DFT results

When Mg2Zn3Se2Te3 (R3m, no. 160) is calculated with r²SCAN, the formation energy is -0.86 eV/atom.
We ran rev-vdW-DF2 on β-SrCN2 (R-3m) (at 4 GPa) and found that its hole effective mass mh* harmonically averaged over directions is 0.805 mₑ.
We ran LDA+SOC on Ta4CP2N (P-3m1) (on the lattice of V4CP2N) and found that its calculated bandgap is 0.00 eV.
When Li2TeI3Br3 (Cm, no. 8) is calculated with rVV10, the mean atomic volume is 31.7 Å³ per atom.
When ScAgCd2 (Fm-3m, no. 225) ((111) in-plane biaxial strain of +0.8%) is calculated with TM, the mean atomic volume is 19.5 Å³ per atom.
When Ti4S3O3 (C2, no. 5) is calculated with r²SCAN, the magnetization M is 0.20 μ_B/atom.
We ran r²SCAN on Zr2Zn2GaGe (P-6m2) and found that its density is 7.400 g/cc, its average nearest-neighbour interatomic distance is 2.602 Å, its lattice parameter a is 4.213 Å, its lattice parameter c is 6.651 Å and its mean bond length between the Ge site and its 3 nearest neighbours is 2.432 Å.
When MgIr3 (Imm2) is calculated with GGA-PBEsol, the density of states within about 0.2 eV of the Fermi energy is 0.469 states/eV per atom, the ⟨vF⟩ is 5.517 10⁵ m/s, the polycrystalline shear modulus in the Voigt-Reuss-Hill approximation is 138.8 GPa, the E_VRH is 356.0 GPa, the isotropic Poisson ratio (VRH) is 0.283 and the longitudinal sound speed in the polycrystalline material is 5.116 km s⁻¹.